DFT results

We ran vdW-DF3-opt1 on Li3VS3Se (space group R3m) and found that its electron effective mass is 2.02 m₀.

In experiments on WN (P-6m2), a = 2.893, c = 2.826 Å (delta, hexagonal) and the density is 15940 kg/m³ (hexagonal). When WC-type WN is calculated with DFT (r2SCAN), the a is 2.850 angstrom, the unit-cell edge length c is 2.894 angstrom, the mass per unit volume is 16.13 g/cm3, the average nearest-neighbor distance ⟨d_NN⟩ is 2.191 angstrom, the shortest N–X distance (X in the first shell) is 2.191 angstrom and the d_max from N to its first coordination shell is 2.191 angstrom.

When intermetallic ZrIr2Cu (space group P4/mmm) is calculated with DFT (r2SCAN) (remark: without LO-TO splitting), the highest Γ-point phonon frequency is 219 1/cm.

We ran DFT (LDA) on intermetallic Ba2IrCu (space group Amm2) and found that its average volume per atom is 26.6 Å³ per atom.